First-principles data

## orthorhombic lanthanum ditelluride (LaTe2) [Pma2], r2SCAN-relaxed structure, b < a < c
r2SCAN + SOC results
remark: without dispersion, so weakly bound layers or chains may lie too far apart; its Fermi surface is small, so slight doping could change this greatly
ballistic conductance per area (across the (111) plane): 0.0169 ×10¹⁵ S/m²

## orthorhombic calcium monosilicide (CaSi) [Cmcm], exactly stoichiometric
RPBE + transition-state theory with r2SCAN vibrations results
remark: the same calculation in r2SCAN missed its lab check on diffusion in compounds; a lower path may exist
Arrhenius activation energy at 300 °C of the net-transport (not tracer) diffusivity of whole formula units (along a): 2.82 eV
log10 of the net-transport (not tracer) diffusivity of whole formula units in cm²/s at 100 °C (along a): -38.1
log10 of the net-transport (not tracer) diffusivity of whole formula units in cm²/s at 300 °C (along a): -24.8
log10 of the net-transport (not tracer) diffusivity of whole formula units in cm²/s at 400 °C (along a): -21.1

## gaseous [MgF2]2, name: magnesium difluoride dimer
ωB97M-V//ωB97X-D3(BJ) results
remark: probably too low, as the hole spreads too widely
vertical ionization energy: 13.08 eV

## aniline adsorbed on amorphous SiO2 with 4.1 Si-CH3 per nm², molecular adsorbate, areal density 0.69 nm⁻²
RPA@PBEsol//r2SCAN+rVV10 results
remark: not checked against measurements; one small patch, and a learned potential made the glass
adsorption energy (negative if bound): -0.61 eV